When one adsorbed ruthenium atom at a step with a triangular microfacet (B type) on the (111) surface of palladium is calculated with transition-state theory on PBEsol (remark: the same calculation in r2SCAN+rVV10 missed its lab check on barriers; the adatom is metastable, as it's lower once it enters or rearranges the surface), the adatom jump rate per path on the terrace at 25 °C is 1e+11 s⁻¹.
When the Mn monomer at an A step (square microfacet) on Rh(111) is calculated with transition-state theory on PBEsol (remark: the same calculation in r2SCAN+rVV10 missed its lab check on barriers; only a scale, as the barrier is under 3 kT), the adatom jump rate per path on the terrace at 400 °C is 2e+11 s⁻¹.